cubic Cd3ZnS4 (space group P-43m, no. 215); B3LYP (remark: doubtful: it includes the strain energy of another functional's geometry); E_mix (ref. CdS and ZnS, both F-43m): 11.44 meV/atom
cubic CdZn3S4 (space group P-43m, no. 215); Stillinger-Weber (force field); E_mix (ref. CdS and ZnS, both F-43m): 9.970 meV/atom